{"formula": "Ca7GaIr16O48", "sg": "Cm", "xc": "r2SCAN", "enthalpy of formation [eV/atom]": -1.34}
{"formula": "BiNi2S", "sg": "I4/mmm", "xc": "r²SCAN+rVV10", "enthalpy of formation [eV/atom]": -0.20}
{"formula": "Tl2Ba2CuO6", "sg": "I4/mmm", "xc": "r2SCAN", "enthalpy of formation [eV/atom]": -1.60}
{"formula": "CoO48Sc7W12", "sg": "P1", "xc": "r2SCAN", "enthalpy of formation [eV/atom]": -2.68}